- Y4CuZn2Ga intermetallic (space group R-3m, rhombohedral): r2SCAN absorptive part of the interband relative permittivity at 3 eV 15, absorptive part of the interband relative permittivity at 5 eV 6.5
- La2Au2Al3 intermetallic (space group C2/m, monoclinic): r2SCAN absorptive part of the interband relative permittivity at 3 eV 9.9, absorptive part of the interband relative permittivity at 5 eV 8.8
- CaNbVIr2 (space group I-4m2): r2SCAN absorptive part of the interband relative permittivity at 3 eV 10, absorptive part of the interband relative permittivity at 5 eV 15
- Sc2Pt3Cu2 intermetallic (space group C2/m, monoclinic): r2SCAN absorptive part of the interband relative permittivity at 0.5 eV 61, absorptive part of the interband relative permittivity at 0.75 eV 41, absorptive part of the interband relative permittivity at 1 eV 26, absorptive part of the interband relative permittivity at 1.25 eV 24, absorptive part of the interband relative permittivity at 1.5 eV 24, absorptive part of the interband relative permittivity at 2 eV 17
- Ca2PdAl7 intermetallic (space group P-4m2, tetragonal): r2SCAN absorptive part of the interband relative permittivity at 0.5 eV 32, absorptive part of the interband relative permittivity at 0.75 eV 37, absorptive part of the interband relative permittivity at 1 eV 35, absorptive part of the interband relative permittivity at 1.25 eV 25, absorptive part of the interband relative permittivity at 1.5 eV 29, absorptive part of the interband relative permittivity at 2 eV 28
- ScIrSn2 intermetallic (space group Cmcm, orthorhombic): r2SCAN absorptive part of the interband relative permittivity at 0.5 eV 23, absorptive part of the interband relative permittivity at 0.75 eV 23, absorptive part of the interband relative permittivity at 1 eV 29, absorptive part of the interband relative permittivity at 1.25 eV 32, absorptive part of the interband relative permittivity at 1.5 eV 33, absorptive part of the interband relative permittivity at 2 eV 24
- Zr3FeRh2 (space group P4/mmm): r2SCAN absorptive part of the interband relative permittivity at 3 eV 14, absorptive part of the interband relative permittivity at 5 eV 13
- YCuAg intermetallic (space group P21/c, monoclinic): r2SCAN absorptive part of the interband relative permittivity at 3 eV 7.5, absorptive part of the interband relative permittivity at 5 eV 4.8
- BaLaCu2Si2 (barium lanthanum copper silicide) (space group P-3m1, trigonal): r2SCAN absorptive part of the interband relative permittivity at 0.5 eV 29, absorptive part of the interband relative permittivity at 0.75 eV 38, absorptive part of the interband relative permittivity at 1 eV 30, absorptive part of the interband relative permittivity at 1.25 eV 22, absorptive part of the interband relative permittivity at 1.5 eV 14, absorptive part of the interband relative permittivity at 2 eV 7.8
- V13Mo3 intermetallic (space group Amm2, orthorhombic): r2SCAN absorptive part of the interband relative permittivity at 3 eV 22, absorptive part of the interband relative permittivity at 5 eV 11
- Zr12AgIn3 intermetallic (space group P4/mmm, tetragonal): r2SCAN absorptive part of the interband relative permittivity at 3 eV 14, absorptive part of the interband relative permittivity at 5 eV 5.9
- LaAuZn3 intermetallic (space group I4mm, tetragonal): r2SCAN absorptive part of the interband relative permittivity at 0.5 eV 91, absorptive part of the interband relative permittivity at 0.75 eV 71, absorptive part of the interband relative permittivity at 1 eV 40, absorptive part of the interband relative permittivity at 1.25 eV 22, absorptive part of the interband relative permittivity at 1.5 eV 18, absorptive part of the interband relative permittivity at 2 eV 11